Calculated properties

[r2SCAN (CP2K, on a learned potential's structure, mesh ang: 44, transmission mesh ang: 260)] a (20-21) grain boundary in Ru: specific resistance = 0.492 fΩ m²